Simulation summary

Formula, Space group, Case, Functional, Remark, Result
B3 AlSb, -, substitutional Mn on the Al site, r2SCAN+rVV10 with HSE06 band edges, -, trap level E_t − E_v (-1/0) 0.24 eV; trap depth E_c − E_t (-1/0) 1.52 eV
Cu₂HgSnSe₂S₂, #5, -, GW (G0W0@HSE06), -, theoretical direct band gap 0.63 eV
wolframite-type InVO₄, -, substitutional Co on the In site, r2SCAN with HSE06 band edges, further charges may be stable, trap level E_t − E_v (+2/+3) 0.80 eV
BaY₂Si₂O₇F₂, #2, "substitutional La on the Ba site, defect formation energy minimized over growth conditions", r2SCAN with HSE06 band edges, -, energy of defect formation with the Fermi level at the gap centre -0.49 eV
CuInW₂O₈, #15, -, DFT (r2SCAN), -, polaronic hole mass 5.5 m_0
Nb₅Mo₄Mn, #123, -, r2SCAN+SOC, -, magnetocrystalline anisotropy energy per unit volume -0.061 MJ/m³; E_MCA -0.063 meV per magnetic atom
HfMoIr₆, #123, -, DFT (r2SCAN), -, EFG V_zz (Hf) -0.73 ×10²¹ V/m²; Hf quadrupolar coupling constant C_Q (absolute value) 59.6 MHz; highest ν_NQR(Hf) 12.8 MHz
R-Nb₂O₅, #12, -, DFT (r2SCAN), -, "single-axis rms displacement u_rms (Nb, 298 K) 0.061 Å; single-axis rms displacement u_rms (O, 298 K) 0.094 Å"
CaFeIrSi2, I-4m2, 193Ir Mössbauer spectrum, DFT (r2SCAN), -, Ir quadrupole splitting 0.81 mm/s; EFG V_zz (Ir) 4.73 ×10²¹ V/m²; η_Q(Ir) 0.85
EuHgSnS₄, #40, -, r2SCAN+U, -, Weiss temperature θ_W -3.1 K
Ca₂BiF, #14, interstitial H atom, hybrid DFT (HSE06), -, trap level E_t − E_v (-1/+1) 0.47 eV; trap depth E_c − E_t (-1/+1) 1.09 eV
Ba4VN4, P-1, electrons, HSE06+SOC, -, 900 K Seebeck coefficient when doped to 1e+18 carriers per cubic centimeter -7 μV K⁻¹